DFT results

formula; system; method; remark; result
gaseous ZrHF2; name: difluorohydridozirconium; ωB97M-V//ωB97X-D3(BJ); -; "Zr 4d share of the extra electron's orbital in the relaxed anion 55 %; Zr 5s share of the extra electron's orbital in the relaxed anion 41 %; root-mean-square radius of the extra electron's orbital in the relaxed anion 2.1 Å"
gaseous ZrCpMe2; name: (cyclopentadienyl)dimethylzirconium; ωB97M-V//ωB97X-D3(BJ); a ground state's spin is unsure; "Zr 4d share of the extra electron's orbital in the relaxed anion 63 %; Zr 5s share of the extra electron's orbital in the relaxed anion 19 %; C 2p share of the extra electron's orbital in the relaxed anion 13 %; root-mean-square radius of the extra electron's orbital in the relaxed anion 2.1 Å"
gaseous Zr(MeCp)2; name: bis(methylcyclopentadienyl)zirconium; ωB97M-V//ωB97X-D3(BJ); -; "Zr 4d share of the extra electron's orbital in the relaxed anion 56 %; Zr 5s share of the extra electron's orbital in the relaxed anion 19 %; C 2p share of the extra electron's orbital in the relaxed anion 14 %; share of the extra electron's orbital in the relaxed anion that lies outside the free atoms' occupied shells 11 %; root-mean-square radius of the extra electron's orbital in the relaxed anion 2.3 Å"
gaseous ZrHCl3; name: trichlorohydridozirconium; ωB97M-V//ωB97X-D3(BJ); -; "Zr 4d share of the extra electron's orbital in the relaxed anion 78 %; Cl 3p share of the extra electron's orbital in the relaxed anion 10 %; Zr 5s share of the extra electron's orbital in the relaxed anion 5 %; share of the extra electron's orbital in the relaxed anion that lies outside the free atoms' occupied shells 7 %; root-mean-square radius of the extra electron's orbital in the relaxed anion 1.6 Å"
gaseous ZrCpMe3; name: (cyclopentadienyl)trimethylzirconium; ωB97M-V//ωB97X-D3(BJ); -; "Zr 4d share of the extra electron's orbital in the relaxed anion 76 %; C 2p share of the extra electron's orbital in the relaxed anion 12 %; H 1s share of the extra electron's orbital in the relaxed anion 5 %; Zr 5s share of the extra electron's orbital in the relaxed anion 4 %; root-mean-square radius of the extra electron's orbital in the relaxed anion 1.8 Å"
gaseous Zr(MeCp)Me(OMe); name: methoxo(methyl)(methylcyclopentadienyl)zirconium; ωB97M-V//ωB97X-D3(BJ); -; "Zr 4d share of the extra electron's orbital in the relaxed anion 60 %; Zr 5s share of the extra electron's orbital in the relaxed anion 22 %; C 2p share of the extra electron's orbital in the relaxed anion 12 %; share of the extra electron's orbital in the relaxed anion that lies outside the free atoms' occupied shells 4 %; root-mean-square radius of the extra electron's orbital in the relaxed anion 2.2 Å"
gaseous ZrCl4(OH2); name: aquatetrachlorozirconium; ωB97M-V//ωB97X-D3(BJ); -; "Zr 4d share of the extra electron's orbital in the relaxed anion 73 %; Cl 3p share of the extra electron's orbital in the relaxed anion 14 %; share of the extra electron's orbital in the relaxed anion that lies outside the free atoms' occupied shells 9 %; root-mean-square radius of the extra electron's orbital in the relaxed anion 1.6 Å"
gaseous ZrCp(NMe2); name: (cyclopentadienyl)(dimethylamido)zirconium; ωB97M-V//ωB97X-D3(BJ); a ground state's spin is unsure; "Zr 4d share of the extra electron's orbital in the relaxed anion 67 %; C 2p share of the extra electron's orbital in the relaxed anion 11 %; Zr 5s share of the extra electron's orbital in the relaxed anion 9 %; share of the extra electron's orbital in the relaxed anion that lies outside the free atoms' occupied shells 12 %; root-mean-square radius of the extra electron's orbital in the relaxed anion 2.2 Å"